Computed values

crystal; symmetry; case; theory; remark; step dipole moment per period (positive if it lowers the work function) [D]
W; Im-3m; step along [0-11] (that of faces tilted towards (100)) on the (211) surface, unreconstructed, one layer high, from the vicinal (311) surface with terraces 7.3 Å wide; LDA on rescaled PBEsol geometries; such dipoles came out smaller than the few measured ones; 0.195
titanium nitride (TiN); Fm-3m; type A step edge (close-packed, square-microfaceted) on the titanium-terminated (111) face, unreconstructed, one layer high, from the vicinal (112) surface with terraces 6.9 Å wide, lowest-energy edge termination in PBEsol at midway chemical potentials, whose least coordinated atom is N with 3 neighbours, with 1.3 more N atoms per period than the crystal and its terraces would have; PBEsol; such dipoles came out smaller than the few measured ones; 0.464